First-principles data

[PBEsol with a finer k-mesh on r²SCAN+rVV10 geometries] shorted BaTiO3 FeCAP (P4mm phase, (001) orientation) with SrO-terminated SrIrO3(001) on both sides, TiO2-terminated film of 17 cation planes, cubic perovskite SrIrO3 electrodes coherently strained to the film, sharp interfaces, monodomain (remark: the same calculation in r2SCAN+rVV10 missed its lab check; a band edge may be pinned at the Fermi level; includes any change in the interface's bonding): ΔΦ_B for electrons (P away from electrode − P toward electrode) = 0.57 eV
[r²SCAN+rVV10//rev-vdW-DF2] *CHCCHO → *CHCCH + *O over Cu(111) (remark: the same calculation in rev-vdW-DF2 missed its lab check): activation energy from the adsorbed reactant = 1.69 eV, apparent activation energy relative to the gas-phase reactant = -0.62 eV
[r²SCAN with semicore states] amorphous oxide with a metal composition of In:Ga:Zn = 5:1:6, Zn atom (bonded to 4 O at 1.93 to 1.99 Å), no defects, quench #3 (remark: such values missed their lab check; a learned potential made the glass): C_Q (e²qQ/h) of ⁶⁷Zn = 23.3 MHz
[scalar-relativistic LDA] isolated neutral K–Bi atom pair, lowest-energy state found, zero impact parameter, as a function of c.m. collision energy (remark: not checked against measurements; lacks spin-orbit coupling, which matters here): minimum internuclear distance at a collision energy of 1 eV = 2.299 Å, minimum internuclear distance at a collision energy of 3 eV = 2.079 Å, minimum internuclear distance at a collision energy of 10 eV = 1.781 Å, minimum internuclear distance at a collision energy of 30 eV = 1.495 Å, minimum internuclear distance at a collision energy of 100 eV = 1.175 Å
[transition-state theory on r²SCAN+rVV10] pristine Ru(0001), reaction CoCp(CO)2 → C7H4CoO2* + H* (by C-H scission; CoCp(CO)2 = dicarbonyl(cyclopentadienyl)cobalt) at a full inhibitor layer of bis(dimethylamino)dimethylsilane (bound by SiMe2(NMe2)2 → SiC6H17N2* + ½ H2; 1.9 per nm²), 1.57 nm² supercell, gas pressure 10 Pa (remark: not checked against measurements; an unconfirmed saddle; no path to this product was searched; the inhibitors move aside, over an unknown barrier; with estimated vibrations): lg(r_net / s⁻¹) per site, competing pathways excluded, T = 150 °C = -8.3, lg(r_net / s⁻¹) per site, competing pathways excluded, T = 250 °C = -7.0, lg(r_net / s⁻¹) per site, competing pathways excluded, T = 350 °C = -6.1
[optB88-vdW//rev-vdW-DF2] CN-covered Mo(321), supercell area of 1.11 nm²: coverage-dependent average formation energy per adsorbate, θ = 0.9 nm⁻², relative to CH4, NH3 and H2 in the gas phase = 0.38 eV, coverage-dependent average formation energy per adsorbate, θ = 2.7 nm⁻², relative to CH4, NH3 and H2 in the gas phase = 0.35 eV, coverage-dependent average formation energy per adsorbate, θ = 5.4 nm⁻², relative to CH4, NH3 and H2 in the gas phase = 0.37 eV, coverage-dependent average formation energy per adsorbate, θ = 6.3 nm⁻², relative to CH4, NH3 and H2 in the gas phase = 0.51 eV, coverage-dependent average formation energy per adsorbate, θ = 8.1 nm⁻², relative to CH4, NH3 and H2 in the gas phase = 0.77 eV, coverage-dependent average formation energy per adsorbate, θ = 9.0 nm⁻², relative to CH4, NH3 and H2 in the gas phase = 0.90 eV
[r²SCAN with a full core hole] amorphous oxide with a metal composition of In:Ga:Zn = 2:1:1, O atom (neighbours Ga at 1.91 Å (which has 4 O), Ga at 1.94 Å (4 O), Zn at 2.16 Å (4 O), In at 2.31 Å (5 O)), undefected host, quenched structure no. 1, broadening width 1 eV, energies corrected to reproduce the experimental peak in ZnO (remark: such values missed their lab check; a learned potential made the glass): onset energy of the oxygen K-edge NEXAFS spectrum at the 0.25 Mb level = 532.31 eV, center of gravity of the O K-edge absorption from 528 to 548 eV = 538.42 eV, O K-edge XANES peak energy (peak 1 of 3) = 534.4 eV, E_peak (O K-edge XAS, 2nd of 3 peaks) = 536.2 eV, position of the 3rd of 3 oxygen K-edge X-ray absorption peaks = 538.1 eV
[harmonic transition-state theory on r²SCAN+rVV10//rev-vdW-DF2] decomposition of chemisorbed or physisorbed C2H5 to surface-bound CH3CH and H on Ni/Si-terminated NiSi(111) (remark: the same calculation in rev-vdW-DF2 missed its lab check on barriers; the barrier may be too low, as DFT didn't follow the whole path): log10 of the forward rate constant in s⁻¹ at 200 °C = -0.6, log10 of the forward rate constant in s⁻¹ at 300 °C = 1.7, log10 of the forward rate constant in s⁻¹ at 400 °C = 3.4, lg(k_rev/s⁻¹) at 300 °C, site-normalised, unit coverages = 1.6
[DFT-r2SCAN] F on O's site in amorphous InGaZnO4 (cooled at 3 K/ps), at an O site originally bonded to Ga at 1.85 Å, Zn at 2.03 Å, Zn at 2.07 Å, Zn at 2.09 Å, Fermi level at the conduction band minimum, against ½F2 and ½O2 (remark: a learned potential made the glass; not checked against measurements; one site in one model): formation energy in charge state +1 = -0.97 eV, formation energy in charge state -1 = 1.11 eV
[HSE06 on r²SCAN geometries] amorphous Ga-Zn-O with Ga:Zn = 1:1, Zn atom (bonded to 4 O at 1.94 to 2.21 Å), no defects, quench #1 (remark: such values missed their lab check; a learned potential made the glass): C_Q (e²qQ/h) of ⁶⁷Zn = 29.6 MHz
[transition-state theory on ωB97M-V//r²SCAN+rVV10] methylated a-SiO2 (SiOCH model) with 2.8 Si-CH3 and 1.4 OH per nm², reaction [C2H3O2]* + RuCp2 → C5H5* + [C2H3O2]Ru(C5H5) (RuCp2 = bis(cyclopentadienyl)ruthenium) at a full inhibitor layer of acetic acid (bound by AcOH + OH* → C2H3O2* + H2O; 0.7 per nm²), 1.45 nm² supercell, gas pressure 10 Pa (remark: not checked against measurements; a higher saddle may lie on the way; from a constrained structure, not a true saddle; one patch of a glass that a learned potential made; the slab may have a lower form; with estimated vibrations): lg(k/s⁻¹) for the reaction starting from the adsorbed state, 250 °C = -23.7
[RPBE//r²SCAN+rVV10] (OH + H)/Si0.5Ge0.5(100) (one Si–OH and one Ge–H per dimer, alternate sides of the row), etch step (*Ge)2(*GeH)Si(OH) + HF(g) → (*Ge)2(*GeH)SiF + H2O(g) (HF replacing OH), site: Si, initial bonds: O 1.66 Å, Ge 2.39 Å, Ge 2.39 Å, Ge 2.46 Å, bond broken: 1.66 Å, cell area: 1.22 nm² (remark: not checked against measurements; one random arrangement of the alloy): energy change on adsorption of the intact reactant (negative if bound) = -0.31 eV, overall reaction energy (isolated reactants to isolated products) = -0.46 eV, reaction energy before product desorption (relative to isolated reactants) = -0.47 eV, desorption energy of the gas-phase product = 0.01 eV
[scalar-relativistic MP2] an isolated pair of neutral He and Cu atoms, lowest electronic state found, head-on collision, by centre-of-mass energy (remark: not checked against measurements): minimum internuclear distance at a collision energy of 1 eV = 1.499 Å, minimum internuclear distance at a collision energy of 3 eV = 1.203 Å, minimum internuclear distance at a collision energy of 10 eV = 0.969 Å, minimum internuclear distance at a collision energy of 30 eV = 0.764 Å, minimum internuclear distance at a collision energy of 100 eV = 0.537 Å, minimum internuclear distance at a collision energy of 300 eV = 0.3644 Å
[DFT-PBEsol] polar orthorhombic (Pca21) HfO2 with Al on 6.25% of the cation sites, Si on 3.12% of the cation sites and compensating vacancies on 1.56% of the O sites, stress-free, one quasi-random Hf29Al2SiO63 cell, single domain, axis 1 the long one and 3 along the polarization as counted from fluorite (remark: not checked against measurements): piezoelectric tensor element e33 = -1.43 C m⁻², piezoelectric tensor element e31 = -1.67 C m⁻², piezoelectric tensor element e32 = -1.55 C m⁻², piezoelectric tensor element e15 = -0.48 C m⁻², piezoelectric tensor element e24 = 0.92 C m⁻²
[HSE06 on r²SCAN geometries (VASP)] GaAs (F-43m), Fe on Ga's site at the extrinsic stacking fault on (111), charge 0 (remark: not checked against measurements): ΔE_seg (site adjacent to the fault plane, nearest position, negative = segregation favored) = -0.011 eV, minimum segregation energy among sites near the fault, negative if attractive = -0.026 eV
[transition-state theory with Eckart tunneling on r²SCAN-D4//ωB97X-D3(BJ)] silyl-transfer reaction SiHCl3 + SiH2Cl2 → SiHCl2SiHCl2 + HCl in the gas phase (remark: not checked against measurements): log10(k_∞/cm³ molecule⁻¹ s⁻¹) at 100 °C = -47.3, log10(k_∞/cm³ molecule⁻¹ s⁻¹) at 200 °C = -40.4, log10(k_∞/cm³ molecule⁻¹ s⁻¹) at 300 °C = -35.8, log10(k_∞/cm³ molecule⁻¹ s⁻¹) at 400 °C = -32.5
[r²SCAN+rVV10//rev-vdW-DF2] acac* + H2O* → Hacac* + OH* on Rh(111), Hacac: acetylacetone (enol), acac: acetylacetonate (remark: the same calculation in rev-vdW-DF2 missed its lab check; the saddle is mainly another motion than the bond's breaking; the slab's lower magnetic state isn't used): E_TS − E_IS, with the reactants adsorbed separately as the initial state = 0.24 eV
[DFT-HSE06] wurtzite GaN (P6_3mc, no. 186), defect pair of gallium-site boron and gallium-site boron, charge +1, spin 1/2, about C1 symmetry, nucleus: N with 1 B at 1.64 Å and 3 Ga at 1.99 to 2.01 Å, 2.49 Å from the atom with the most spin: local p-channel spin population (PAW-sphere projection) = 0.055 electrons
[r²SCAN-D4//ωB97X-D3(BJ)] gas-phase dissociative electron attachment e⁻ + pyrimidine → C4H3N2⁻ (SMILES [c]1cncnc1) + H (remark: not checked against measurements): thermochemical threshold at 0 K = 3.06 eV
[DFT-HSE06] bixbyite In2O3 (Ia-3), Cl on O's site: d_min(Cl–In), q = +1 = 2.40 Å, Cl displacement from the ideal lattice site, charge state +1 = 0.32 Å
[HSE06 (partly with r²SCAN force constants) + T-matrix and Boltzmann transport] cubic BAs (F-43m, no. 216), arsenic-site silicon, 1×10²⁰ cm⁻³ of defects in the -1 charge state, neglecting phonon-carrier scattering (remark: the same calculation in r2SCAN missed its lab check on dopants that give free carriers): average inverse relaxation time for phonon-defect scattering at 1.5 THz (mass term only) = 0.079 ns⁻¹, average inverse relaxation time for phonon-defect scattering at 2 THz (mass term only) = 0.25 ns⁻¹, average inverse relaxation time for phonon-defect scattering at 3 THz (mass term only) = 1.3 ns⁻¹, average inverse relaxation time for phonon-defect scattering at 4 THz (mass term only) = 4.6 ns⁻¹, average inverse relaxation time for phonon-defect scattering at 6 THz (mass term only) = 31 ns⁻¹, average inverse relaxation time for phonon-defect scattering at 8 THz (mass term only) = 55 ns⁻¹
[r²SCAN molecular dynamics] pristine W(100), one impact of a neutral 15 eV He atom, incident along the normal, on a line that passes 1.45 Å from W at the top and 1.35 Å from W 1.5 Å below the top, slab at 0 K, at the moment of the greatest force on the projectile (remark: one trajectory, not a mean): force acting on the projectile = 30.0 eV/Å, distance r from the incident particle to the nearest W atom = 1.22 Å, height of the topmost host atom minus that of the projectile = 2.31 Å, E_kin,proj = 1.58 eV
[ωB97M-V//ωB97X-D3(BJ)] gas-phase release of a singly charged hydrogen cation from SiH2(NH2)2⁺ to form SiH(NH2)2 (remark: not checked against measurements): dissociation energy at 0 K = 8.41 eV
[DFT-PBEsol] amorphous Si3N4 with 4.3 F and 4.3 NH per nm², band of the N-H stretch of hydrogen-bonded NH bonded to two Si (one mode per cell), 1.2 nm² cell (remark: such values missed their lab check in r2SCAN+rVV10; one small patch, and a learned potential made the glass): ω_harm = 3415 1/cm